{"compound": "Si(111) surface with each topmost Si atom bonded to one H atom", "system": "etch step (*Si)3Si(OCH3) + HF(g) → (*Si)2SiF(OCH3) + *SiH (HF breaking the Si-Si back bond), 1.15 nm² surface cell", "method": "r²SCAN+rVV10", "Si-F distance at the transition state (a bond that the reaction forms) [Å]": 1.98, "Si-H distance at the transition state (a bond that the reaction forms) [Å]": 1.71, "fluorine–hydrogen separation in the transition state for the bond that breaks [Å]": 1.24, "scissile Si–Si bond length in the transition-state geometry [Å]": 2.72, "lower-bound value of the transition structure's imaginary frequency [1/cm]": 877}